Simulation summary

Formula, Space group, System, Method, Remark, Result, observed
HfSe₃, No. 11, "Cr_Hf, 1/8 substitution", r2SCAN+rVV10, -, lattice parameter a 5.446 angstrom; b-axis lattice constant 3.693 angstrom; lattice parameter c 9.438 angstrom; average distance from the dopant site to its 8 nearest neighbors 2.694 angstrom; change in cell volume per atom -0.479 %, -
HfTiN2, R-3m, "(11-20) surface, 4.6 Å film", DFT-PBEsol, -, surface energy per unit area 3.09 J/m2, -
CuTa2O6, P-1, "(001) surface, 11.9 Å film", HSE12s, not the ground state, theoretical energy gap 5.07 eV, bulk CuTa2O6 (phase not stated): band gap 2.4 eV (approximate)
Zn₄Rh₄Mg₃Li, No. 8, -, DFT (r2SCAN), -, cell volume per atom 14.2 Å^3/atom, -
La₄PS₃, No. 139, -, vdW-DF3-opt1, -, density of states N(E) averaged over approximately EF ± 0.4 eV 0.458 states/eV per atom, -
Ca2Pd2In3, C2/m, -, DFT-PBEsol, -, Debye temperature derived from elastic moduli 253.1 K, -
γ-CuTi-type AgTi, -, "Sb_Ti, 1/16 substitution", r2SCAN+D3(BJ)-ATM, -, density of states N(E) averaged over approximately EF ± 0.4 eV 0.563 states/eV per atom, -
BiTeS (001), No. 12, film thickness 22.5 Å, DFT (r2SCAN), -, electron affinity 4.30 eV, -
ZnCd₄S₅, No. 44, -, DFT-PBEsol, -, E_form -0.65 eV/atom, -
In₃YLa₂Se₄S₂, No. 2, -, hybrid DFT (HSE06), -, mixing energy relative to La₂YIn₃S₆ and La₂YIn₃Se₆ in the C2/m structure -2.171 meV atom⁻¹, -
Pt₄YCa₃, No. 139, "Y_Ca× (8-fold site), 32-site supercell", BEEF-vdW, doubtful, density of states N(E) averaged over approximately EF ± 0.4 eV 0.333 states/eV per atom, -
SnAgBaNaSe₄ (100), No. 82, film thickness 11.1 Å, N12-SX, -, theoretical energy gap 2.30 eV, -